Simulation summary

With DFT-PBEsol, we obtain for AgAu<sub>3</sub>SnSb (No. 25) a density of states within about 0.4 eV of the Fermi energy of 0.321 states/eV per atom, an ω<sub>max</sub>(Γ) of the simulation cell of 143.4 1/cm and a mixing enthalpy with respect to P4mm Ag<sub>4</sub>SnSb and P4mm Au<sub>4</sub>SnSb of -36.57 meV/atom.
Calculations on Pd<sub>2</sub>GaSi (No. 123) with DFT-r2SCAN yield a resistivity ρ at 300 K of 19.9 uOhm cm.
Calculations on Rb<sub>3</sub>SeO<sub>4</sub>F (No. 215) with DFT-r2SCAN (remark: doubtful) yield a harmonic mean of the directional hole effective masses of 3.734 m0.
Calculations on AgCd<sub>2</sub>AlTe<sub>4</sub> (No. 121) with PET-OMAD-S (machine-learned potential) yield a lowest optical-branch frequency at the BZ center (negative for an imaginary mode) of 36.95 1/cm.
With SevenNet-0 (machine-learned potential), we obtain for LaCrSi<sub>2</sub> (No. 63) (remark: not the ground state) a heat of formation of -0.56 eV per atom.
Calculations on ReB2-type RuB<sub>2</sub> with mBEEF yield a density of states within about 0.2 eV of the Fermi energy of 0.395 states/eV per atom.
With DFT-HSE06, we obtain for NbTi3Sb2P2 (P3m1) (+3% uniaxial strain along [0001]) a theoretical VBM–CBM gap of 0.00 eV.
With DFT-r2SCAN, we obtain for RhPd2Sn (P4/mmm) a lowest optical-branch frequency at the BZ center (negative for an imaginary mode) of 110.2 1/cm.
Calculations on YMgPd<sub>6</sub> (No. 123) with PBEsol+SOC yield a density of states within about 0.2 eV of the Fermi energy of 0.939 states/eV per atom.
Calculations on Ga<sub>4</sub>BAs<sub>5</sub> (No. 82) with HISS yield an average volume per atom of 20.3 A^3/atom.
With DFT-r2SCAN, we obtain for K<sub>3</sub>H<sub>2</sub>F (No. 164) (remark: without LO-TO splitting) a highest-frequency Γ mode without LO–TO splitting of 816 1/cm.
Calculations on BaSnF6 (Cmme) with DFT-HSE06 yield an average volume per atom of 14.9 A^3/atom.
With rVV10, we obtain for Ga<sub>7</sub>AlS<sub>8</sub> (No. 156) (-0.5% [11-20] uniaxial strain) (remark: without LO-TO splitting) a highest-frequency Γ mode without LO–TO splitting of 437 1/cm.
With DFT-r2SCAN, we obtain for InGa5N5As (P3m1) a theoretical VBM–CBM gap of 0.00 eV.
With DFT (LDA), we obtain for Pb<sub>2</sub>GeSn (No. 25) a density of states within about 0.2 eV of the Fermi energy of 0.184 states/eV per atom, an arithmetic mean of the Voigt and Reuss shear moduli of 21.00 GPa, a Hill-averaged Young's modulus of 54.12 GPa, a Poisson's ratio (Voigt–Reuss–Hill average) of 0.288, a polycrystalline P-wave velocity of 3.006 km/s and a polycrystalline transverse sound velocity of 1.639 km/s.
Calculations on ScHfTaO<sub>6</sub> (No. 102) (+4.5% [100] uniaxial strain) with DFT-r2SCAN yield an average volume per atom of 12.2 A^3/atom.
Calculations on ZrRuAl2 (Cmcm) with PET-OMat-S (machine-learned potential) (remark: without LO-TO splitting) yield a highest-frequency Γ mode without LO–TO splitting of 366 1/cm.
With HLE16, we obtain for MgGeO<sub>3</sub> (No. 51) an average electron effective mass of 0.46 m0.
Calculations on CaFe<sub>2</sub>Si<sub>2</sub> (No. 139) (-2% [100] uniaxial strain) with DFT-HSE06 yield a theoretical VBM–CBM gap of 0.00 eV.
Calculations on NbAu<sub>5</sub> (No. 65) with DFT-r2SCAN yield a lowest optical-branch frequency at the BZ center (negative for an imaginary mode) of 53.40 1/cm.
With DFT-r2SCAN, we obtain for Ga<sub>6</sub>N<sub>5</sub>P (No. 157) an average electron effective mass of 0.17 m0.
Calculations on lonsdaleite-type Sn (-1.5% biaxial (0001) strain at constant perpendicular cell length) with DFT-r2SCAN yield a lowest optical-branch frequency at the BZ center (negative for an imaginary mode) of 27.79 1/cm.
Calculations on AgCu<sub>2</sub>AsS<sub>4</sub> (No. 121) with HISS+SOC yield a theoretical VBM–CBM gap of 1.71 eV.
Calculations on Sc2Sn (P63/mmc) with DFT-r2SCAN yield a density of states within about 0.2 eV of the Fermi energy of 1.424 states/eV per atom, a polarization-averaged intraband plasma energy of 3.288 eV, an in-plane Drude plasma frequency of 2.485 eV, a Drude plasma frequency for light polarized along c of 4.482 eV, a direction-averaged ρλ of 12.27 10⁻¹⁶ Ω m² and a bulk resistivity × MFP, basal plane of 20.29 10⁻¹⁶ Ω m².